Computed values

PBEsol on r2SCAN+rVV10 geometries gives a suspended 6-cation-layer-thick TiO2 membrane cut parallel to the (101) plane of anatase (I41/amd) (2×1, bare, 1 Ge for Ti per cell (39 Å²), dopants in the topmost cation layer) (remark: the same calculation in r2SCAN+rVV10 missed its lab check) an E_seg of Ge from mid-film, negative = favorable of 0.084 eV per Ge.
one-shot HSE06 on r2SCAN+rVV10 orbitals and geometries predicts that a free-standing (-111) film of 6 cation layers cut from monoclinic (P21/c) ZrO2 (with 2 H2O taken up on each face, doped with 1 Ge for Zr per 44 Å² cell, dopants in the second cation layer) (remark: the same calculation in r2SCAN+rVV10 missed its lab check) has an E_seg of Ge from mid-film, negative = favorable of -0.109 eV per Ge.